DFT results

Crystal & System & Functional & Remark & Result \\
\hline
clean Si0.5Ge0.5(001)-(2×1) & reaction BH3(g) → BH2* + H* (dissociative adsorption) at the two atoms of one dimer (bare Si and bare Si), A = 2.46 nm² per surface cell & r2SCAN+rVV10 & this method missed its lab check on barriers; one random arrangement of the alloy & activation barrier relative to the adsorbed state 0.09 eV; ETS − E(separated reactants) -2.07 eV; activation energy of the reverse reaction 0.02 eV \\
SiO2 (amorphous, free surface OH: 1.4 nm⁻²) & etch step (*O)3Si(OH) + HCl(g) → (*O)3SiCl + H2O(g) (HCl replacing OH), Si center with Si-O distances of 1.62, 1.63, 1.65 and 1.66 Å before reaction, 1.62 Å bond cleaved, 1.45 nm² simulation cell & RPBE//r2SCAN+rVV10 & r2SCAN+rVV10 missed its lab check on barriers; one patch of a glass that a learned potential made; one site of one small amorphous model; the surface is metastable, as it has a lower form & activation barrier relative to the adsorbed reactants 1.09 eV; energy of the transition state with respect to the infinitely separated reactants 1.07 eV; reverse barrier from the adsorbed products 0.32 eV \\
(0001) surface of β-Si3N4 terminated by NH2 (6.0 nm⁻²) and NH (6.0 nm⁻²) & etch step (*N)SiF3 + H2(g) → *NH + SiHF3(g) (H2 breaking the last Si-N back bond; once the site has reacted with 2 HF; the site also has a dative bond), simulation cell of 1.50 nm² & HSE06-D3(BJ)//r2SCAN+rVV10 & r2SCAN+rVV10 missed its lab check on barriers; the reference surface relaxed to a lower form & activation barrier relative to the adsorbed reactants 1.87 eV; energy of the transition state with respect to the infinitely separated reactants 1.78 eV; reverse barrier from the adsorbed products 1.68 eV \\
clean InN(0001) with N adatoms & reaction 2 N (adatoms) → N2(g) (desorption of a group V dimer) at two adatoms in neighbouring hollows (bare N and bare N), not counting the cost of moving one adatom there from the 2×2 pattern, 1.30 nm² cell & HSE06-D3(BJ)//r2SCAN+rVV10 & not checked against measurements; a spin crossing wasn't calculated; its electronic state is in doubt & forward reaction barrier, Ea,fwd 2.12 eV; reverse barrier from the adsorbed products 5.13 eV \\
amorphous Al2O3 with 7.2 OH per nm² & reaction O-H* + HfCpCl3 → O-HfCl3* + CpH (HfCpCl3 = trichloro(cyclopentadienyl)hafnium), 1.11 nm² cell & r2SCAN+rVV10 & this method missed its lab check on barriers; a higher saddle may lie on the way; includes a surface proton's move; one patch of a glass that a learned potential made; other bonds change too; the slab has a lower form & activation energy from the adsorbed state 1.16 eV \\
otherwise bare Ge(001)-(2×1) & reaction GeH3* → GeH2* + H* (decomposition of an adsorbed fragment; the group's H moves to a surface Ge atom that is three or more bonds from its site, and its Ge atom bonds to a surface Ge atom that is two bonds from its site) at the two atoms of one dimer (Ge-GeH3 and Sn-H), A = 2.56 nm² per surface cell & HSE06-D3(BJ)//r2SCAN+rVV10 & r2SCAN+rVV10 missed its lab check on barriers; a lower path may exist; the saddle covers only part of the step & forward reaction barrier, Ea,fwd 1.26 eV \\
Ge(100)-(2×1), with one H on each dimer atom & etch step (*Ge)2(*GeH)GeH + HCl(g) → (*Ge)2GeHCl + *GeH2 (HCl breaking the Ge-Ge dimer bond), 1.28 nm² cell & RPBE//r2SCAN+rVV10 & r2SCAN+rVV10 missed its lab check on barriers; a lower path may exist & activation barrier relative to the adsorbed reactants 1.51 eV; energy of the transition state with respect to the infinitely separated reactants 1.59 eV; reverse barrier height 1.69 eV; ΔE‡_overall (maximum of Ej − Ei with state j after state i) 1.59 eV \\
bare tetragonal W2N(001), of the β-Mo2N type & reaction H2 → H* + H* (with one H going to the surface's N), A = 1.46 nm² per cell & r2SCAN+rVV10 & this method missed its lab check on barriers; the adsorbed molecule has a nearly broken bond; the slab has a lower form & activation energy from the adsorbed state 1.29 eV \\